First-principles data

crystal; symmetry; case; theory; result
LaCu6Si2; P4/mmm; -; r²SCAN; "lattice constant a 4.148 Å; lattice constant c 7.641 Å"
triclinic CdSnGePAs; #1; Te_As defect, substituted fraction x = 1/7; r²SCAN; "lattice constant a 3.901 Å; lattice constant b 5.160 Å; lattice constant c 6.634 Å; mean distance from the doped site to its 4 nearest neighbours 2.871 Å; change in volume per atom 1.741 %"
trigonal ordered HfSSe₀.₂₅Te₀.₇₅; #156; Y_Hf defect (next to 3 S and 3 Se), substituted fraction x = 1/12; r2SCAN+D3(BJ); "lattice constant a 3.777 Å; lattice constant c 24.89 Å; mean distance from the doped site to its 6 nearest neighbours 2.760 Å; change in volume per atom 0.027 %"
BeInAlSe4; I-4; Si substituting for In, 1 in 8; r²SCAN; "lattice constant a 5.621 Å; lattice constant c 10.69 Å; mean distance from the doped site to its 4 nearest neighbours 2.360 Å; change in volume per atom -0.537 %"